AsNO [I2_12_12_1] was studied in revM11, where its computed band gap Eg equals 9.3 eV.
Within HSE06, VPt [P4/mmm] (-2% biaxial strain in the (001) plane) is found to have a computed band gap Eg of 0.0 eV.
Within HSE06, Ba2LuPO6 [Fm-3m] (keeping the Ba2LuSbO6 lattice) is found to have a computed band gap Eg of 4.4 eV.
Within r2SCAN, Rh3Al [P6_3/mmc] is found to have a computed band gap Eg of 0.0 eV.